We ran PBEsol on orthorhombic NbPO5 [Pnma, No. 62] (+1% uniaxial deformation along [100]) and found that its average electron effective mass is 0.80 mₑ. When Pb2ZrTiO6 [P4/mmm] is calculated with WC (remark: doubtful), the average electron effective mass is 0.75 mₑ. When Mg4V2O9 [P-3c1, No. 165] is calculated with PBE (remark: doubtful), the average electron effective mass is 3.21 mₑ. We ran PBE on ScSbO4 [Cmmm, No. 65] (remark: doubtful: the differences between the cells may be largely numerical noise or rounding) and found that its average electron effective mass is 0.33 mₑ. When ordered Mg0.5Zn0.5Sc2O4 [F-43m, No. 216] is calculated with PBEsol, the average electron effective mass is 0.53 mₑ. We ran SCAN on MgSO4 [Cmcm, No. 63] (under uniaxial strain of -2.25% in the [010] direction, other dimensions fixed) and found that its average electron effective mass is 0.49 mₑ. We ran PBE on ordered Ge0.3Si0.7 [R3m, No. 160] and found that its average electron effective mass is 0.28 mₑ. When Sn2CO6 [C2, No. 5] is calculated with PBE+rVV10L (remark: doubtful: it relaxed to a cell whose proportions differ from the given one's by over 8%), the average electron effective mass is 0.33 mₑ. We ran PBE on ordered Cs0.25K0.75Cl [R-3m, No. 166] and found that its average electron effective mass is 0.45 mₑ. When Al3P2As [P3m1] is calculated with PBEsol, the average electron effective mass is 0.32 mₑ. We ran PW91 on HfZrTi2O8 [C222] (+4.5% biaxial strain in the (001) plane) (remark: doubtful) and found that its average electron effective mass is 0.90 mₑ. When ordered BaZr0.5Ti0.5O3 [Fm-3m, No. 225] is calculated with PBEsol, the average electron effective mass is 0.59 mₑ.